Computed values

Calculations on rhombohedral MgFeO₂ (R3̄m, rhombohedral) with r²SCAN yield a net magnetic moment μ of 1.00 μB per atom.

With HSEsol, we obtain for a sheet of BN (+2.4% uniaxial strain along a shortest lattice vector) (remark: doubtful: it includes the strain energy of another functional's geometry) a strain energy per atom of 23.56 meV/atom.

With r2SCAN+rVV10, we obtain for trigonal GeBi₂Ga₂Te₇ (P3m1, trigonal) (at 3 GPa) (remark: doubtful: two programs disagree under rev-vdW-DF2) a c of 22.96 Å.

With HSE06@PBE, we obtain for tetragonal Rb₂TaNbO₆ (P4/mmm, tetragonal) a computed smallest direct gap of 3.661 eV.

With revPBE, we obtain for MnFePtNi (P3m1) (remark: doubtful) a density of electronic states g(E) within roughly 0.2 eV on either side of the Fermi level of 0.934 states/eV per atom, a mean Fermi velocity ⟨vF⟩ of 3.233 10⁵ m/s, a spin polarization P close to the Fermi level of 8.39 % and a max. atomic spin moment ms of 1.802 Bohr magnetons.

Calculations on trigonal Sn₂GePb₅ (P3m1, trigonal) with PET-OMat-S (machine-learned potential) yield a V/N of 39.2 Å^3/atom.

Calculations on La2NP (R-3m) with PET-OMAD-S (machine-learned potential) yield a V/N of 22.2 Å^3/atom.

With PBE, we obtain for tetragonal Pb₂HfSnO₆ (I4mm, tetragonal) a harmonic mean of the directional hole effective masses of 0.690 m_0.

Calculations on orthorhombic GaSc₅N₆ (Amm2, orthorhombic) (-1.5% biaxial strain in the (001) plane, other dimensions held) with PBEsol yield a harmonic mean of the directional hole effective masses of 0.369 m_0, a strain energy per atom of 7.489 meV/atom and a direction-averaged in-plane stress σip (positive for tension) of -6.168 GPa.

With PBE, we obtain for TmMnB2 (Pnma) a lattice constant a of 5.313 Å, a cell length b of 3.864 Å and a c of 9.664 Å.

Calculations on orthorhombic ScInTe₂H₂ (Pmm2, orthorhombic) with PBEsol yield a V/N of 18.7 Å^3/atom.

Calculations on hexagonal Sb₄GeTe₇ with LDA yield a V/N of 30.4 Å^3/atom.

With CHGNet 0.3.0 (machine-learned potential), we obtain for trigonal ZrWC (P3m1, trigonal) a V/N of 14.4 Å^3/atom.

With PBE0, we obtain for trigonal B₂AlP₂As (P3m1, trigonal) (-1.2% uniaxial strain along [0001]) a computed energy gap of 2.07 eV.

With PBE, we obtain for rhombohedral Hf₂NbN₂ (R3m, rhombohedral) a formation enthalpy of -1.33 eV atom⁻¹.

With HSE06@PBE, we obtain for cubic perovskite CaZrO₃ (on the lattice of SrZrO3) a computed smallest direct gap of 5.565 eV.